DFT results

triclinic TiGaSn in P1, triclinic | DFT (r2SCAN) | density 6.01 g/cm³ | energy above competing phases 94 meV/atom | cohesive energy 3.88 eV/atom | states at Fermi level 0.47 per eV per atom
orthorhombic PoTeSe in Cmc2_1, orthorhombic | rev-vdW-DF2 | density 6.37 g/cm³ | energy above competing phases 100 meV/atom
FrK2As in Fm-3m | DFT (r2SCAN) | density 4.25 g/cm³ | energy above competing phases 24 meV/atom
triclinic Ag2Cu2O2(SeO3) in P-1, triclinic | r2SCAN+rVV10 | density 6.55 g/cm³ | energy above competing phases 60 meV/atom | cohesive energy 3.77 eV/atom
hexagonal Sc3Ge2 in P6_3/mmc, hexagonal | DFT (r2SCAN) | density 4.68 g/cm³ | energy above competing phases 36 meV/atom | cohesive energy 4.86 eV/atom | states at Fermi level 0.50 per eV per atom
cubic Ti3Sn in Pm-3n, cubic | DFT (r2SCAN) | density 5.95 g/cm³ | energy above competing phases -48 meV/atom | cohesive energy 4.67 eV/atom | states at Fermi level 0.61 per eV per atom [expt.: Ti3Sn (P63/mmc): density = 6 g/cm³]
monoclinic Pd2Ir2S5 in Pc, monoclinic | r2SCAN+rVV10 | density 8.56 g/cm³ | energy above competing phases 103 meV/atom | cohesive energy 4.78 eV/atom
tetragonal RuIr2O7 in P4_2/mnm, tetragonal | r2SCAN+rVV10 | density 9.10 g/cm³ | energy above competing phases 49 meV/atom | cohesive energy 5.11 eV/atom | states at Fermi level 0.54 per eV per atom